Computed values

Li$_{4}$Ti$_{2}$SnSiO$_{10}$ in P$\bar{4}$m2
functional: SevenNet-l3i5 (machine-learned potential)
lowest ω$_{opt}$(Γ) (< 0 if imaginary): -95.33 cm-1

NiAgCu2 in P2
functional: SevenNet-0 (machine-learned potential)
lowest ω$_{opt}$(Γ) (< 0 if imaginary): 49.29 cm-1

scandium indium oxide (ScInO$_{3}$) in R32
functional: SevenNet-l3i5 (machine-learned potential)
lowest ω$_{opt}$(Γ) (< 0 if imaginary): 148.8 cm-1

Ru-Pt-Ag-Al compound RuPtAgAl in F$\bar{4}$3m
functional: PET-OMat-S (machine-learned potential)
lowest ω$_{opt}$(Γ) (< 0 if imaginary): 126.3 cm-1

rock-salt SnSb in Fm-3m, -0.5% uniaxial strain along [001]
functional: MACE-MPA-0 (machine-learned potential)
lowest ω$_{opt}$(Γ) (< 0 if imaginary): 52.87 cm-1

ordered Cd$_{0.5}$Zn$_{0.5}$O in P3m1, (0001) plane strained biaxially by +1.2%
functional: PET-OMAD-S (machine-learned potential)
lowest ω$_{opt}$(Γ) (< 0 if imaginary): 67.35 cm-1

cubic tungsten trioxide, (001) plane strained biaxially by -1%
functional: PBEsol
remark: doubtful
lowest ω$_{opt}$(Γ) (< 0 if imaginary): -317.7 cm-1

cadmium indium vanadium oxide (Cd$_{2}$InVO$_{6}$) in C2/m
functional: PBEsol
lowest ω$_{opt}$(Γ) (< 0 if imaginary): -109.0 cm-1

spinel cadmium thioaluminate in Fd$\bar{3}$m
functional: PBEsol
lowest ω$_{opt}$(Γ) (< 0 if imaginary): 96.40 cm-1
one-third of the trace of the high-frequency dielectric tensor: 6.490
n$_{avg}$ (long-wavelength limit, mean over directions): 2.547
n$_{e}$ − n$_{o}$: 0.000

Al-Ni-Cu compound AlNiCu in I4mm
functional: MACE-MPA-0 (machine-learned potential)
lowest ω$_{opt}$(Γ) (< 0 if imaginary): 187.3 cm-1

copper manganese bismuth selenide (CuMn$_{2}$BiSe$_{4}$) in Cm
functional: PET-OMat-S (machine-learned potential)
lowest ω$_{opt}$(Γ) (< 0 if imaginary): 30.20 cm-1

tetragonal CsO2 in I4/mmm, -1% biaxial strain in the (001) plane
functional: PBEsol
lowest ω$_{opt}$(Γ) (< 0 if imaginary): 137.8 cm-1